Simulation summary

1. TiAl5 [C2/m]: MACE-MPA-0 (machine-learned potential) average volume per atom 16.1 Å^3/atom
2. orthorhombic SrIrO3: r2SCAN average volume per atom 12.3 Å^3/atom